Calculations on the complex formed by a Si-on-C antisite defect and a vanadium atom occupying a Si lattice site in 4H-silicon carbide (4H, q = +3, Cs symmetry) with r2SCAN yield a shortest Si–C bond length at the defect of 1.765 Å and a net spin magnetic moment of 0 μ_B.